r2SCAN run on interstitial B at the Σ7 (321)[-111] symmetric tilt grain boundary in CsCl-type RuAl, area per solute atom of 1.00 nm² (remark: not checked against measurements) finished: energy of the solute at its most stable segregation site minus that at an interstitial site in bulk RuAl = -1.48 eV